formula	space group	case	method	calculated band gap [eV]
monoclinic TiNbAl6	C2/m	-	r2SCAN meta-GGA	0.0
Li3AgPCl	R3m	-	r2SCAN meta-GGA	2.5
SnPtS4	Imma	(110) surface, 7.6 Å film	DFT (PBEsol)	0.5
PbSn2O3	P21/m	sheet, 1 layer	HSE06@PBE	3.6